When ScAlN2 (R-3m) is calculated with SCAN (remark: doubtful: it includes the strain energy of another functional's geometry), the energy of formation is -1.75 eV/atom.
We ran PET-OMAD-S (machine-learned potential) on a two-dimensional crystal of SSeZr and found that its energy of formation is -1.45 eV/atom.
When BGaP<sub>2</sub> (R3m, rhombohedral) is calculated with PET-MAD-S 1.6 (machine-learned potential), the energy of formation is -0.25 eV/atom.
We ran GGA-PBE on CoFe<sub>6</sub>Mo (P-6m2, hexagonal) (remark: doubtful: it includes the strain energy of another functional's geometry) and found that its energy of formation is 0.16 eV/atom.